{"formula": "Rh2B (rhodium boride)", "sg": "#58", "case": "(001) surface plane, 6.3 Å film", "xc": "r2SCAN", "mean distance to the closest neighbouring atom [Å]": 2.043, "separation of the film's two opposite outermost atomic planes [Å]": 4.705, "minimum atomic pair distance r_min [Å]": 2.024}
{"formula": "In4SnTe5 (indium tin telluride)", "sg": "#139", "case": "(001) surface plane, 15.5 Å film", "xc": "r2SCAN", "mean distance to the closest neighbouring atom [Å]": 3.092, "separation of the film's two opposite outermost atomic planes [Å]": 12.99, "minimum atomic pair distance r_min [Å]": 3.020}
{"formula": "GaAlP2 (gallium aluminum phosphide)", "sg": "#12", "case": "(100) surface plane, 6.4 Å film", "xc": "HSE06", "mean distance to the closest neighbouring atom [Å]": 2.288, "minimum atomic pair distance r_min [Å]": 2.287}
{"formula": "CsK2Br3 (cesium potassium bromide)", "sg": "#71", "case": "(010) surface plane, 10.3 Å film", "xc": "HSE06", "mean distance to the closest neighbouring atom [Å]": 3.384, "separation of the film's two opposite outermost atomic planes [Å]": 7.146, "minimum atomic pair distance r_min [Å]": 3.330}
{"formula": "LiSrZnF6 (lithium strontium zinc fluoride)", "sg": "#149", "case": "(11-20) surface plane, 7.7 Å film", "xc": "r2SCAN", "mean distance to the closest neighbouring atom [Å]": 1.926, "separation of the film's two opposite outermost atomic planes [Å]": 6.824, "minimum atomic pair distance r_min [Å]": 1.821}
{"formula": "Y2ScTe2 (yttrium scandium telluride)", "sg": "#127", "case": "(100) surface plane, 12.0 Å film", "xc": "r2SCAN", "mean distance to the closest neighbouring atom [Å]": 3.025, "separation of the film's two opposite outermost atomic planes [Å]": 10.58, "minimum atomic pair distance r_min [Å]": 2.944}
{"formula": "Hf3Pd2In3 intermetallic", "sg": "#189", "case": "(10-10) surface plane, 6.4 Å film", "xc": "r2SCAN", "mean distance to the closest neighbouring atom [Å]": 2.729, "separation of the film's two opposite outermost atomic planes [Å]": 4.776, "minimum atomic pair distance r_min [Å]": 2.679}
{"formula": "scheelite-type cesium pertechnetate (001) surface", "case": "7.0 Å film", "xc": "r2SCAN", "mean distance to the closest neighbouring atom [Å]": 1.936, "separation of the film's two opposite outermost atomic planes [Å]": 5.178, "minimum atomic pair distance r_min [Å]": 1.705}
{"formula": "Y6SbTe3S2 (010) surface", "sg": "#12", "case": "6.2 Å film", "xc": "r2SCAN", "mean distance to the closest neighbouring atom [Å]": 2.884, "separation of the film's two opposite outermost atomic planes [Å]": 4.637, "minimum atomic pair distance r_min [Å]": 2.787}
{"formula": "silver nitrate (AgNO3)", "sg": "#18", "case": "(001) surface plane, 20.4 Å film", "xc": "HSE06", "mean distance to the closest neighbouring atom [Å]": 1.479, "separation of the film's two opposite outermost atomic planes [Å]": 19.55, "minimum atomic pair distance r_min [Å]": 1.235}
{"formula": "WFePt2 intermetallic", "sg": "#123", "case": "(110) surface plane, 5.8 Å film", "xc": "r2SCAN", "mean distance to the closest neighbouring atom [Å]": 2.688, "separation of the film's two opposite outermost atomic planes [Å]": 3.829, "minimum atomic pair distance r_min [Å]": 2.664}
{"formula": "Zr2Ti3N5 (zirconium titanium nitride)", "sg": "#71", "case": "(010) surface plane, 6.6 Å film", "xc": "r2SCAN", "mean distance to the closest neighbouring atom [Å]": 2.120, "separation of the film's two opposite outermost atomic planes [Å]": 4.588, "minimum atomic pair distance r_min [Å]": 2.024}